Crystal	Symmetry	Theory	σ_abs/V for a small spherical nanoparticle in water at λ = 400–700 nm [μm²/μm³]	σ_abs/V for a small spherical nanoparticle in water at λ = 700–1350 nm [μm²/μm³]
BiPdCa	Pnma, No. 62	r2SCAN	14	11
Cs4RbAu2H	C2/m	r2SCAN	11	20
Ti6VRh5	Cmmm	r2SCAN	14	3.5
Mo5As4	I4/m, No. 87	r2SCAN	10	4.0
Sr3Pt2Si4	C2/m	r2SCAN	19	6.2
Rh2NiLa8C	P2/m, No. 10	r2SCAN	19	5.9
RuCo3Hf4	I4/mmm, No. 139	r2SCAN	9.8	7.3
BiInZn	F-43m, No. 216	r2SCAN+rVV10	13	2.0